We ran r²SCAN molecular dynamics on one impact of a neutral 5 eV O atom on bare (0001) surface of β-Si3N4 in a reconstructed form (incident along the normal, on a line that passes 1.78 Å from N 0.8 Å below the top and 0.46 Å from Si 1.9 Å below the top, slab at 0 K, at the moment of the greatest force on the projectile) (remark: one trajectory, not a mean) and found that its force on the projectile is 28.4 eV/Å, its distance from the projectile to the nearest Si atom is 1.33 Å and its depth of the projectile (below the host's highest atom, negative above it) is 0.60 Å.

When atomic Cu adsorbed on Al-terminated θ-CuAl2(001) precovered with 5.5 Cu per nm² (1.46 nm² cell) is calculated with rev-vdW-DF2 (remark: this method missed its lab check on clean surfaces; the surface itself rearranges; an adsorbed state may be short-lived; the layer has a lower arrangement that the search missed), the formation energy (against Cu(s)) is -0.28 eV and the change in adsorption energy from the clean surface (positive if weaker) is -0.67 eV.

We ran HSE06 on r²SCAN+rVV10 geometries on polar orthorhombic (Pca21) Hf0.25Zr0.75O2 with Ga on 6.25% of the cation sites and compensating vacancies on 1.56% of the O sites (stress-free, one quasi-random Zr23Hf7Ga2O63 cell, uniform polarization reversal with the polar and spacer layers swapping roles) and found that its computed band gap (at the transition state) is 5.24 eV.

When a vanadium interstitial in zinc-blende SiGe (an ordered alloy, charge +2, spin 3/2, about Td symmetry, nucleus: Si with 4 Ge at 2.40 Å, 6.07 Å from the atom with the most spin, mean of 12 alike) is calculated with PBEsol on HSE06 geometries, the net spin on the atom (in its Voronoi cell) is 0.008 electrons.

We ran r²SCAN on r²SCAN+rVV10 geometries on an O atom (in CH3O; bonded to C, and to 3 W of the surface) of the adsorbed product of the step MeOH → OMe* + H* (MeOH dissociates at a bond to H) on W(110)-(2×1)-O (θ = 1/2, 3-fold hollow sites) (coverage 0.88 per nm²) (remark: the product may have lower forms) and found that its Bader charge of O (ground state) is -1.19 e, its Bader charge of O (with the core hole, counting its charge) is -0.76 e and its adsorbate's gain of Bader electrons with the core hole (which overstates the charge transfer) is 0.46.

When the band of the antisymmetric Mo-Cl stretch of Cl bonded to Mo (one mode per cell) at the reacting site after the step O-MoCl4* + H2S → O-MoCl3(SH)* + HCl (earlier: MoCl5 binds at O-H and loses Cl as HCl) on alpha-cristobalite SiO2 (101) surface carrying 4.9 × 10¹⁴ single silanols/cm² (1.6 nm² cell) is calculated with r²SCAN+rVV10 (remark: not checked against measurements; the product may have lower forms; less sure, as it couples to atoms that were held), the infrared intensity (per cell, field normal to the surface) is 7.7 km/mol.

We ran HSE06 ΔSCF on r²SCAN geometries on the Zr–Be complex (Zr_{Ga}–Be_{Ga}) in beta-gallium oxide (C2/m) (charge 0, on the Ga site with 4 O at 1.84 to 1.87 Å and the Ga site with 6 O at 1.94 to 2.08 Å, atom: O with 1 Be at 1.74 Å, 1 Ga at 1.97 Å and 1 Zr at 1.97 Å, 1.7 Å from the defect) (remark: such values missed their lab check) and found that its core-level O 1s binding-energy shift (relative to the same site in the perfect crystal) is -0.29 eV and its core-level O 1s binding-energy shift (relative to the mean over O's sites in the perfect crystal) is -0.52 eV.

When an In atom (bonded to 5 O at 2.05 to 2.19 Å) in a-In–Ga–Zn–O with cation ratio In:Ga:Zn = 1:4:1 (defect-free, quenched sample 7) is calculated with r²SCAN with semicore states (remark: such values missed their lab check, which had only other elements; a learned potential made the glass), the quadrupole coupling C_Q of ¹¹⁵In is -152 MHz.

When a C atom (in C8H22N2Si; bonded to 3 H and C; C-C 1.53 Å) of reacted SiH2(NHtBu)2 (turned into C8H23N2Si (with H from the slab, on Ru)) on H/Ru(0001) (1 ML, fcc hollow) (coverage 0.63 per nm²) is calculated with PBEsol ΔSCF on r²SCAN+rVV10 geometries (remark: its lab check passed, but had no case like this; other products may be lower; the hole is probably overscreened in this small cell), the core-level C 1s binding energy (from the Fermi level, calibrated to one measured line) is 284.68 eV.

We ran r²SCAN on r²SCAN+rVV10 geometries on a C atom (bonded to H, O and 2 C) of intact adsorbed iPrOH on (001)-oriented monoclinic HfO2 after surface hydroxylation (7.6 × 10¹⁴ OH/cm² in bridging sites) (coverage 0.95 per nm²) and found that its Bader charge of C (ground state) is 0.45 e, its Bader charge of C (with the core hole, counting its charge) is -0.59 e and its adsorbate's gain of Bader electrons with the core hole (which overstates the charge transfer) is 0.11.

We ran HSE06 (partly with r²SCAN force constants) + T-matrix and Boltzmann transport on Ga at the C position in 4H-silicon carbide (4H polytype, hexagonal (h) C site, neutral, 1 unpaired electron, averaged over directions) (remark: the same calculation in r2SCAN missed its lab check; leaves out scattering by the defect's spin or reorientation; rough, as its electronic state depends on the k-points) and found that its lattice thermal conductivity at 300 K (1e17 defects/cm³) is 464 W/(m K), its lattice thermal conductivity at 300 K (1e18 defects/cm³) is 416 W/(m K), its lattice thermal conductivity at 300 K (1e19 defects/cm³) is 282 W/(m K) and its lattice thermal conductivity at 300 K (1e20 defects/cm³) is 120 W/(m K).

We ran r²SCAN+rVV10 on SiH3(NMe2) adsorbed on AlN(0001), with three F for every four top Al atoms (coverage 1.00 per nm², intact) (remark: the slab has an unscreened polarization field; a bond of the surface opens) and found that its shortest bond from adsorbate N to surface Al is 2.07 Å, its largest change in Si-N bond length on adsorption is 0.116 Å, its largest change in C-N bond length on adsorption is 0.077 Å and its largest change in Si-H bond length on adsorption is 0.048 Å.

We ran r²SCAN+rVV10 on the etch step Br2(g) → Br (on a further Si) + Br (on a further Si), with the surface's Si-Si parted, and Si-H formed (the first reaction of Br2 near the Ge-Si back bond of (*Si)GeBr3) on H-terminated Si(111) (one H per surface Si atom) (1.15 nm² cell) (remark: its k-points omit Γ, so the gap may be too wide) and found that its highest occupied level of the slab (before the step, relative to vacuum) is -5.66 eV and its lowest unoccupied level of the slab (before the step, relative to vacuum) is -4.23 eV.

We ran binary-encounter-Bethe (BEB) theory on G0W0 levels//ωB97X-D3(BJ) on gaseous AsBr (name: arsenic monobromide) (remark: this method missed its lab check) and found that its peak total electron-impact ionization cross section is 8.68 Å².

We ran rev-vdW-DF2//r²SCAN+rVV10 on the reaction OH(surface) + 1/2 F2(g) → F(surface) + 1/2 O2(g) + 1/2 H2(g) on hydroxylated monoclinic ZrO2(001), with 7.5 bridging OH per nm², after replacing 1.9 OH per nm² by F (1.07 nm² cell) (remark: not checked against measurements) and found that its mean reaction energy (from zero up to this coverage) is -0.74 eV.

When interstitial oxygen near the interface between amorphous SiO2 and the underlying amorphous InGaZnO4 (5.7 Å into the amorphous InGaZnO4 from interface 1, bonded to 1 In + 1 O + 1 Zn at charge +2, bonded to 2 Ga + 1 In + 1 Zn at charge -2) is calculated with HSE06 (remark: one site in one model; shallow levels aren't counted; includes a wider rearrangement of the stack; the defect moves or rebonds away from this site; its depth differs with its charge), the stable charge with the Fermi level at the VBM of amorphous InGaZnO4 is 2 e and the stable charge with the Fermi level at the CBM of amorphous InGaZnO4 is -2 e.

We ran r²SCAN on HSE06 geometries on the Ga–F complex (Ga_{Mg}–F_{O}) in magnesium oxide (Fm-3m) (charge +1, spin 1/2, about C4v symmetry, nucleus: O with 5 Mg at 2.09 to 2.13 Å and 1 Ga at 2.15 Å, 2.15 Å from the atom with the most spin, mean of 4 alike) (remark: this charge is never the stable one; in a test radical the isotropic part was over 25% off the all-electron value) and found that its isotropic ¹⁷O hyperfine coupling a is -109 MHz and its axial ¹⁷O hyperfine coupling b (A∥ = a + 2b) is -13.0 MHz.

We ran DD-PBE0 on HSE06 geometries on the Mg–vacancy pair (V_{C}–Mg_{C}) in diamond (carbon) (charge -2, spin 1, about D3d symmetry, nucleus: C with 4 C at 1.53 to 1.55 Å, 2.42 Å from the atom with the most spin, mean of 12 alike) and found that its isotropic ¹³C hyperfine coupling a is 5.42 MHz, its axial ¹³C hyperfine coupling b (A∥ = a + 2b) is 1.16 MHz and its net spin on the atom (in its Voronoi cell) is 0.015 electrons.

When an O atom (bonded to 1 In, 1 Ga and 2 Zn; 2.80 Å from the defect) at interstitial H (charge -1; as a hydroxyl; nearest metals Ga at 2.4 Å, Zn at 2.6 Å, In at 2.8 Å, Ga at 3.0 Å and Ga at 3.1 Å) in a-In–Ga–Zn–O with cation ratio In:Ga:Zn = 2:3:1 is calculated with LAK on r²SCAN geometries (remark: such values missed their lab check; a learned potential made the glass; metals trap two of the electrons, and in HSE06 such forms are almost never as stable as charge +1; includes a lasting rearrangement of the glass), the quadrupole coupling C_Q of ¹⁷O is 2.43 MHz.

We ran DD-PBE0 on HSE06 geometries on S at the O position in HZO (Pc) (polar orthorhombic phase, Hf and Zr in alternate (001) planes, charge +1, spin 1/2, on the O site with 2 Hf and 1 Zr at a mean 2.11 Å, about C1 symmetry, nucleus: Zr with 6 O at 2.03 to 2.35 Å and 1 S at 2.50 Å, 2.5 Å from the atom with the most spin) (remark: this charge is never the stable one; the isotropic part is numerically unsure by about 3 MHz; the isotropic part lacks core polarization) and found that its isotropic ⁹¹Zr hyperfine coupling a is 7.18 MHz.

When the reactant complex (RC) for the insertion reaction RhH(CO)4 + SiHCl → Rh(SiH2Cl)(CO)4 in the gas phase (singlet) is calculated with PBE0-D3(BJ)//ωB97X-D3(BJ) (remark: not checked against measurements), the enthalpy at 298 K relative to the separated reactants is -43.2 kJ/mol.

We ran r²SCAN on an In atom (bonded to 5 O; 3.52 Å from the defect) at an O vacancy (charge +2; the missing O was bonded to 3 In and 1 Ga; nearest metals In at 2.1 Å, Ga at 2.4 Å, In at 2.5 Å, In at 2.7 Å and Ga at 3.3 Å) in a-InGaO (In:Ga = 3:1) (remark: not checked against measurements; a learned potential made the glass; without the cell's charged background, about 0.2 eV higher per unit of positive charge; with the core hole its sign may differ) and found that its initial-state In 1s binding-energy shift (relative to its element's mean in the defect-free film) is -0.01 eV and its initial-state In 1s binding-energy shift (relative to the same atom without the defect) is 0.02 eV.

We ran r²SCAN+rVV10 on Mn_4 cluster on TiN(111) with F at 100% of the next-layer N sites (remark: an idealized termination; this method missed its lab check; reactions weren't searched for, so a lower one may exist) and found that its energy of a form that breaks surface bonds, relative to the lowest intact form is -0.60 eV.

We ran LAK on r²SCAN geometries on an O atom (bonded to 1 Ga and 2 Zn; to 1 Ga and 3 Zn without the defect; 2.61 Å from the defect) at an O vacancy holding one H (charge -1; as H on metal; the missing O was bonded to 1 Ga and 3 Zn; nearest metals Zn at 1.6 Å, Zn at 2.2 Å, Zn at 2.2 Å, Ga at 2.3 Å and Zn at 3.3 Å) in a-GaZnO (Ga:Zn = 1:5) (remark: such values missed their lab check; a learned potential made the glass; it may ionize in a larger cell; metals trap two of the electrons, and in HSE06 such forms are almost never as stable as charge +1) and found that its quadrupole coupling C_Q of ¹⁷O is 5.40 MHz.